Q: What does PBEsol give for the TaPt(110) surface [P4/mmm, No. 123] (film thickness 9.9 Å)?
A: The E_surf is 2.86 J/m^2.

Task: estimate the HSE06 result for neutral C at an interstitial site in Sc5SbTe4 [I4/m, No. 87] (vs. pure elements, 30 atoms/cell) (remark: doubtful: it includes the strain energy of another functional's geometry).
Answer: defect formation energy 1.44 eV

Q: What does PBEsol give for the scandium sesquisulfide(001) surface [Fddd, No. 70] (film thickness 21.8 Å)?
A: The ionisation energy is 5.42 eV.

Task: estimate the r2SCAN result for C at the N position in Ba2PdCuN [P4/mmm, No. 123] (1-in-6 replacement).
Answer: substitutional energy 2.13 eV

Task: estimate the r2SCAN result for ZrCoPt2 [I4/mmm, No. 139].
Answer: volume 15.6 A^3/atom

Task: estimate the PBEsol result for neutral antisite Al on the Si sublattice in La3AuAl3Si2 [P31m, No. 157] (vs. pure elements, 27 atoms/cell).
Answer: defect formation energy 0.70 eV

Q: What does HSE06 give for B at the S position in rock-salt scandium monosulfide [Fm-3m, No. 225] (1-in-16 replacement) (remark: doubtful)?
A: The substitutional energy is 1.75 eV.

Q: What does PBEsol give for the B4PAsSb2(11-20) surface [R3m, No. 160] (film thickness 7.0 Å)?
A: The E_surf is 1.32 J/m^2.

Q: What does AM05 give for a neutral missing Ti atom in Ti6Ni7Al16 [Fm-3m, No. 225] (vs. pure elements, 29 atoms/cell) (remark: doubtful: it includes the strain energy of another functional's geometry)?
A: The defect formation energy is 2.75 eV.

Task: estimate the rVV10 result for the (110) surface of USb [Pm-3m] (10.4 Å film).
Answer: work function φ 4.01 eV

Task: estimate the r2SCAN-L result for a (110) thin film of Co2ZnSi (slab thickness of about 11 Å, surface indexed in the ordered cell).
Answer: work function φ 4.79 eV

Q: What does TPSSh give for W3MoS2Se6 [P-6m2, No. 187]?
A: The calculated maximum gap around the Fermi energy is 1.311 eV and the calculated energy gap between occupied and unoccupied states is 1.311 eV.